DFT results

K2Ca6Si4O15 (P2/c), Si interstitial by r2SCAN with HSE06 band edges → FWHM at 300 K of the luminescence from electron capture by a centre of charge +4 0.96 eV
Hf(SeO3)2 (R3) by r2SCAN+rVV10 → depth of the monolayer conduction band minimum below the vacuum level 1.49 eV, geometric thickness of one layer (without vdW radii) 3.98 Å, strain ε of the layer when freed from the bulk -0.3 %, stacking period per layer in the parent crystal 6.19 Å, closest atomic contact between neighboring layers 3.38 Å
YRhPtSi2(001) surface (P4/nmm), outermost layer Si, subsurface 2 Rh and, on the other side, outermost layer Y, subsurface Pt by DFT-r2SCAN → surface energy γ̄ (mean of top and bottom surfaces) 1.74 J/m², azimuthally averaged mean surface stress (tensile > 0) 0.2 N/m
podlesnoite (BaCa2(CO3)2F2), (111)-oriented surface, outermost layer O, subsurface O and CaC by DFT-r2SCAN → surface formation energy 0.54 J/m²